r2SCAN+rVV10 run on ZrMoGeS6 (space group P3m1) finished: V/N = 19.9 Å³ per atom
DFT-PBEsol run on Hf3Co3Ni3In2Ga (space group Imm2) finished: V/N = 14.3 Å³ per atom
hybrid DFT (HSE06) run on Bi1 Ga2 Rh4 Sb1 V4 (space group I-4) finished: V/N = 17.2 Å³ per atom
DFT (r2SCAN) run on ordered W1.5Mo0.5Ru (space group P4/mmm) finished: V/N = 15.2 Å³ per atom